We ran PET-OMAD-S (machine-learned potential) on a (110)-oriented Rh5Pt surface (P4/mmm) (5.7 Å film) and found that its surface energy is 2.49 J/m2. We ran DFT (r2SCAN) on a (100)-oriented LaAgSb2 surface (P4/nmm) (6.6 Å film) and found that its work function is 4.22 eV. We ran LMBJ on Sr-åkermanite (distrontium magnesium disilicate) and found that its electron effective mass is 0.55 m_e. We ran DFT (r2SCAN) on a neutral Vac_V center (next to 7 Mo and 7 V) in V3Mo2 (R-3m) (35-atom cell) and found that its mean outward shift of the defect site's first shell of neighbours is -0.018 Å and its largest shift of a host atom is 0.108 Å. We ran mBEEF on a (100)-oriented LuCuAs2 surface (P4/nmm) (9.5 Å film) and found that its work function is 4.63 eV. We ran HSE03 on a (10-10)-oriented FePt5 surface (P-62m) (8.2 Å film) and found that its density of states within about 0.2 eV of the Fermi level is 0.557 states/eV per atom, its spin polarisation near the Fermi level is -55.31 % and its largest spin moment on one atom is 3.784 μB. We ran r2SCAN+D3(BJ) on a Zr_Sc center (site 2 of 2) in ScInGaN3 (P3m1) (1 in 6) (remark: doubtful: it includes the strain energy of another functional's geometry) and found that its substitution energy is 1.12 eV. When Sc5SbTe4 (I4/m) is calculated with BEEF-vdW, the density of states within about 0.4 eV of the Fermi level is 0.764 states/eV per atom.